Calculated properties

| crystal | symmetry | system | functional | remark | result |
|---|---|---|---|---|---|
| ZrCoNiSn | F-43m | Fe substituting for Co, 1 in 8 | PBEsol | - | DOS near E_F (about ±0.4 eV) 0.873 states/eV per atom; spin polarisation near the Fermi level -3.46 %; cell spin magnetic moment 2.406 μB; highest spin magnetic moment among all atomic sites 1.539 μB |
| FeZr₃ | Cmcm, #63 | substitutional ruthenium on the iron site (Ru_{Fe}), 1 of 6 replaced | r²SCAN | - | DOS near E_F (about ±0.4 eV) 1.175 states/eV per atom |
| Mo₂NbW₃ | P4/mmm, #123 | - | r²SCAN+D3(BJ)+SOC | - | DOS near E_F (about ±0.4 eV) 0.444 states/eV per atom |
| As₂BaHf | P6₃/mmc, #194 | neutral hafnium self-interstitial (Hfᵢ), periodic cell with 32 atoms | PBEsol | - | DOS near E_F (about ±0.4 eV) 0.295 states/eV per atom |
| Mg₂PdSc | Cmcm, #63 | substitutional titanium on the scandium site (Ti_{Sc}), 1 of 6 replaced | LAK | - | DOS near E_F (about ±0.4 eV) 0.634 states/eV per atom |
| AgMgPd₂ | P4/mmm, #123 | neutral silver-on-magnesium antisite defect (Ag_{Mg}), periodic cell with 32 atoms | TASK | - | DOS near E_F (about ±0.4 eV) 0.280 states/eV per atom |
| Ag₃Co₄Ni | Cmmm, #65 | - | N12 | - | DOS near E_F (about ±0.4 eV) 1.302 states/eV per atom; spin polarisation near the Fermi level -76.22 %; highest spin magnetic moment among all atomic sites 1.653 μB |
| MoRh2 | P21/m | - | r²SCAN | - | DOS near E_F (about ±0.4 eV) 0.751 states/eV per atom |
| Fr2AlSb2 | C2/c | - | r²SCAN | doubtful: the average over energy may be far from the value at the Fermi level itself, and can even change the other way | DOS near E_F (about ±0.4 eV) 0.786 states/eV per atom |
| Al₃Ga₂N₄P | R3m, #160 | substitutional carbon on the nitrogen site (C_{N}) (site 3 of 4), 1 of 12 replaced | optB88-vdW | - | DOS near E_F (about ±0.4 eV) 0.048 states/eV per atom |
| D022 Al₃Nb | I4/mmm, #139 | substitutional indium on the aluminum site (In_{Al}) (site 2 of 2), dopant: In, 3.7% | optPBE-vdW | - | DOS near E_F (about ±0.4 eV) 0.186 states/eV per atom |
| Ge₃LaNi | I4mm, #107 | substitutional silicon on the germanium site (Si_{Ge}) (5-fold site), 1 of 15 replaced | r²SCAN | - | DOS near E_F (about ±0.4 eV) 0.250 states/eV per atom |
| Cu₅Mg | F4̄3m, #216 | neutral magnesium-on-copper antisite defect (Mg_{Cu}) (6-fold site), periodic cell with 48 atoms | PBEsol | - | DOS near E_F (about ±0.4 eV) 0.362 states/eV per atom |
| Al₇Cu | P4/mmm, #123 | - | r²SCAN | doubtful | DOS near E_F (about ±0.4 eV) 0.327 states/eV per atom |
| CuPd₂Sc₃ | P3̄m1, #164 | - | HSE12 | - | DOS near E_F (about ±0.4 eV) 0.483 states/eV per atom |
| tetragonal spinel O₄V₂Zn | - | substitutional germanium on the zinc site (Ge_{Zn}), 1 of 4 replaced | r²SCAN | not the ground state | DOS near E_F (about ±0.4 eV) 0.389 states/eV per atom; spin polarisation near the Fermi level 99.55 %; cell spin magnetic moment 16 μB; highest spin magnetic moment among all atomic sites 1.713 μB |